Computed values

* an isolated pair of neutral Be and Ta atoms, lowest electronic state found, relative to the separate atoms: scalar-relativistic MP2 (remark: not checked against measurements; lacks spin-orbit coupling, which matters here) E_int at R = 2.2 Å -0.861 eV
* the reaction IrCp(CO)2(g) + 29/2 H2O2(g) → Ir(s) + 7 CO2(g) + 17 H2O(g): ωB97M-V with measured sublimation enthalpies (remark: this method missed its lab check) ΔHr at 298 K -48.45 eV
* a-InGaZnO (In:Ga:Zn = 3:1:2), O atom (bonded to 3 In and 1 Ga; 2.89 Å from the defect) at interstitial H (charge -1; as H on metal; nearest metals Zn at 1.8 Å, In at 1.8 Å, Ga at 2.3 Å, Zn at 2.6 Å and In at 3.5 Å): r2SCAN (remark: not checked against measurements; a learned potential made the glass; usually not the lowest form at this charge; without the cell's charged background, about 0.2 eV higher per unit of positive charge; with the core hole its sign may differ) O 1s BE shift (initial state only) vs. mean O BE of the defect-free film 0.46 eV, O 1s binding energy shift in the initial-state approximation, relative to the same atom without the defect -0.06 eV
* reaction Mo(N(CH3)2)2* → Mo(CH3NCH2)(N(CH3)2)* + H* on Mo(110): RPBE//rev-vdW-DF2 barrier height from the adsorbed reactant to the transition state 1.03 eV
* bare amorphous InGaZnO₄ substrate, C atom (bonded to 2 H, C and Ga; one of 2 alike) of intact adsorbed GaEt3, areal coverage of 0.86 per square nanometer: HSE06 ΔSCF on r2SCAN+rVV10 geometries (remark: not checked against measurements; one small patch, and a learned potential made the glass; partly dissociated, with a bond stretched by over 18%; at best metastable, as a reacted form is lower) core-level C 1s binding-energy shift (relative to C bonded to 2 H, C and Ga in gaseous GaEt3) 0.13 eV
* AlCo [Pm3̄m], free-standing [100] nanowire (d = 0.45 nm), modeled as a periodic Al₂Co₂ cell of 4 atoms: r2SCAN on rescaled PBEsol geometries g(EF), electronic density of states per atom at the Fermi level 0.440 states/(eV atom)
* methylated amorphous SiO2 (a model of SiOCH), with 2.8 Si-CH3 and 1.4 OH per nm², reaction O-H* + SiCl4 → O-SiCl3* + HCl, 1.45 nm² cell: ωB97M-V//r2SCAN+rVV10 (remark: r2SCAN+rVV10 missed its lab check on barriers; one patch of a glass that a learned potential made; the slab may have a lower form) Ea from the adsorbed state 1.09 eV, transition-state level, with the zero of energy at the separated reactants 0.59 eV
* pristine W(110), reaction [C5H14NSi]* + SiH2(NEt2)2 → NEt2* + [C5H14NSi]SiH2(NEt2)* (SiH2(NEt2)2 = bis(diethylamino)silane) at a full inhibitor layer of (dimethylamino)trimethylsilane (bound by SiMe3(NMe2) → SiC5H14N* + ½ H2; 2.0 per nm²), cell footprint 1.48 nm²: r2SCAN+rVV10 (remark: not checked against measurements; from a constrained structure, not a true saddle) transition-state level, with the zero of energy at the separated reactants 3.34 eV, Ea from the adsorbed state 3.98 eV
* ZnLi₂Ge [P6₃/mmc], crystal structure from r2SCAN: LAK + Boltzmann transport with a constant relaxation time (remark: the same calculation in r2SCAN missed its lab check on Hall coefficients for a constant mean free path; so anisotropic that a polycrystal's value can lie far from the mean) ordinary RH (B ∥ a, B → 0, 295 K) -32.5 ×10⁻¹⁰ m³/C, ordinary Hall coefficient R0 in the low-field limit (T = 295 K, H ∥ c, negative for electrons) 15.2 ×10⁻¹⁰ m³/C, orientation-averaged normal Hall coefficient at 295 K (low field, negative for n-type conduction) -16.6 ×10⁻¹⁰ m³/C
* zirconium-doped wurtzite GaN (12.5% of the cation sites) with 4.17% compensating cation vacancies, σ = 0, Ga₄₀Zr₆N₄₈ SQS (one configuration), homogeneous P reversal, wurtzite → h-BN-like → inverted wurtzite: LDA (remark: the same calculation in r2SCAN+rVV10 missed its lab check; real films switch at far lower fields) Ec,int from the path's maximum slope, forward direction 27.5 MV/cm, homogeneous-switching coercive field from the path's steepest slope, backward 27.1 MV/cm
* anatase TiO2 with 2 In for Ti and 2 F for O in 8 formula units, lowest arrangement found, stress-free, space group P-421m, the ideal anatase cell's axes a ≤ b, single domain at 0 K and fixed strain: r2SCAN+rVV10 with PBEsol's Born charges and ε∞ (remark: this method missed its lab check) dielectric constant along b between fields of ±1 MV/cm 47.3, induced polarization ΔP along b at E = 1 MV/cm 4.10 μC/cm², stored energy density U under an electric field of 1 MV/cm along b 2.03 J/cm³
* dissociation of adsorbed CH₃NC(CH₃)NCH₂ into adsorbed CH₃NC(CH₃)NCH and H on Rh(111): rev-vdW-DF2 (remark: not checked against measurements) ΔEr (each adsorbed species calculated separately) -0.03 eV
* H₂ on Ru(101̄5) in the presence of preadsorbed Cp (2.4 × 10¹⁴ cm⁻²), 1.69 nm² of surface per periodic cell: optB88-vdW//rev-vdW-DF2 (remark: the same calculation in rev-vdW-DF2 missed its lab check on clean surfaces; it may split as it lands; the search may have missed a lower arrangement of the layer; the clean surface's cell may differ in width) weakening of adsorption relative to the clean surface (positive if weaker) 0.07 eV
* amorphous GaZnO_x (Ga/Zn = 1/5), O atom (bonded to 1 Ga and 2 Zn; 2.94 Å from the defect) at an O vacancy holding one H (charge -1; as H on metal; the missing O was bonded to 4 Zn; nearest metals Zn at 1.8 Å, Zn at 1.8 Å, Zn at 2.2 Å, Zn at 2.7 Å and Zn at 3.3 Å): r2SCAN (remark: such values missed their lab check; a learned potential made the glass; metals trap two of the electrons, and in HSE06 such forms are almost never as stable as charge +1) ¹⁷O quadrupole coupling constant (C_Q) 4.98 MHz, electric-field-gradient (EFG) asymmetry η 0.75
* oxygen vacancy near the a-HfO₂/a-InGa₃Zn₂O₈ interface, layer: amorphous InGa₃Zn₂O₈, distance from interface 2: 1.7 Å, bonded atoms: 2 Ga + 1 In + 1 Zn: TASK (remark: one site in one model; the glass itself may hold the carrier; a nearby site is lower; a lower state of another sort isn't counted; includes a wider rearrangement of the stack; not converged with the cell's size; a lower structure may be missing; the same calculation in HSE06 missed its lab check) Et − Ev (+2/0), a-InGa₃Zn₂O₈ 1.93 eV
* model native oxide of Cu: Cu₂O(100), bridging OH coverage 5.6 per nm², reaction WCl5 → WCl4* + Cl* (with one of the surface's O pulled off it and onto the W, so that the unit has no bond to the surface), cell footprint 1.43 nm²: HSE06-D3(BJ)//r2SCAN+rVV10 (remark: not checked against measurements; other bonds change too) ΔE, separated reactants → adsorbed products -2.68 eV
* a-InGaZnO (In:Ga:Zn = 3:1:1), Zn atom (bonded to 4 O at 1.92 to 2.21 Å), no defects, quench #2: r2SCAN with semicore states (remark: such values missed their lab check; a learned potential made the glass) ⁶⁷Zn quadrupole coupling constant (C_Q) 25.2 MHz
* reaction of Si(NH₂)₂(OH)-NHSiH₃ (Si3N4 cluster model) with two HF in water to break the Si–N bond, with 3 extra waters treated explicitly, 1 mol L⁻¹ preassembled etchant, via an associative path other than the lowest path identified: PBE0-D3(BJ)/SMD//B3LYP-D4 (remark: this method missed its lab check; ωB97M-V's Si-N barriers are far below those from measured etch rates) largest free energy barrier at 25 °C measured from the reactants or any preceding minimum 54.2 kJ/mol
* α-Al2O3 [R-3c], B on O's site: HSE06 emission linewidth at 300 K for hole capture by the +1 charge state 0.92 eV
* amorphous Al2SiO5, reaction Si-O + NH3 → Si-NH2 + H-O of one molecule with one Si-O bond, at one 1.66 Å bond picked as typical, with the attacked Si bonded to 4 O, and the leaving O to 1 Si and 2 Al at angles of 106° and 116° to the bond, with the molecule beside it, before it reacts: r2SCAN+rVV10 (remark: a learned potential made the glass; other bonds change too) atoms-in-molecules (AIM) charge on the Si undergoing attack 3.23 e, AIM charge on the departing oxygen atom -1.67 e, q_Bader(N of the molecule) -1.44 e, partial charge (Bader) on the transferred H 0.50 e
* 4H-SiC, Fe in an interstitial position, total spin moment of 3 μB in the +1 charge state and 2 μB in the 0 charge state, with a metastable structure in the 0 charge state: DD-r2SCAN (remark: such values missed their lab check) structural relaxation energy of the q = +1 state from the atomic positions of the q = 0 state 0.46 eV, mean number of phonons emitted (Huang–Rhys factor) on relaxing in charge state +1 from the charge 0 geometry 8.8, effective harmonic phonon energy of the q = +1 potential energy curve in the +1/0 configuration coordinate diagram 46 meV, structural relaxation energy of the q = 0 state from the atomic positions of the q = +1 state 0.37 eV, mean number of phonons emitted (Huang–Rhys factor) on relaxing in charge state 0 from the charge +1 geometry 7.3, effective harmonic phonon energy of the q = 0 potential energy curve in the +1/0 configuration coordinate diagram 42 meV
* reaction of adsorbed CoCl₂ with adsorbed H to form adsorbed CoCl and adsorbed HCl on the Si-terminated (111) facet of CoSi₂: harmonic transition-state theory on r2SCAN+rVV10//rev-vdW-DF2 (remark: the same calculation in rev-vdW-DF2 missed its lab check on barriers; the saddle is only one stage's, and another may be higher; DFT didn't follow the whole path) log10 of the site-normalized forward rate constant in s⁻¹ at unit coverages, 200 °C 0.4, log10 of the site-normalized forward rate constant in s⁻¹ at unit coverages, 300 °C 3.0, log10 of the site-normalized forward rate constant in s⁻¹ at unit coverages, 400 °C 4.8, base-10 logarithm of the per-site reverse rate constant in s⁻¹ at 300 °C and unit coverages 13.1
* the gas-phase dissociation C5F10O⁺ → i-C3F7⁺ + CF3CO, parent molecule: perfluoro(3-methyl-2-butanone): ωB97M-V//ωB97X-D3(BJ) (remark: not checked against measurements) fragmentation energy at 0 K 2.07 eV
* post-reactive complex in the gas-phase reaction of Ir(CH₂CHCH₂)(CO)₃ with CH₃OH to give Ir(CH₃O)(CO)₃ and CH₃CHCH₂, S = 0: PW6B95-D3(BJ)//ωB97X-D3(BJ) (remark: not checked against measurements) relative enthalpy ΔH at 298 K (isolated reactants taken as zero) -5.9 kJ/mol